Ta6Nb5Al in Immm, #71 / r2SCAN / Vzz(Al) -0.33 ×10²¹ V/m² / aluminum electric field gradient (EFG) asymmetry parameter 0.91 / Al NQCC (absolute value) 1.18 MHz / highest zero-field quadrupole resonance frequency of the Al nuclei 0.316 MHz
Ba2Ca2Ni3C5 in C2/m, #12 / r2SCAN / interband ε2 at 0.5 eV 13 / interband ε2 at 0.75 eV 15 / interband ε2 at 1 eV 18 / interband ε2 at 1.25 eV 12 / interband ε2 at 1.5 eV 10 / interband ε2 at 2 eV 8.8
C13H15NO2 in P-1, #2 / r2SCAN+rVV10 shifted to the HSE06 gap / refractive index for 589 nm light polarised at an angle of 35° to the b-axis 1.63 / n(589 nm) at 55° from c 1.85 / refractive index at 589 nm in a direction 31° from the a axis 2.02
MgCoF6 in P-31c / r2SCAN+U / average electron effective mass 37.00 m₀